| crystal | space group | theory | result |
|---|---|---|---|
| Mn2FeBe3 | No. 194 | DFT-r2SCAN | mean atomic volume 10 Å3/atom |
| Ba2Cu2US5 | C2/m | DFT-r2SCAN | maximum atomic magnetic moment μ_max 1.93 μ_B; saturation magnetization 0.10 T; energy by which FM order is favored over the best competing order 13 meV per magnetic atom |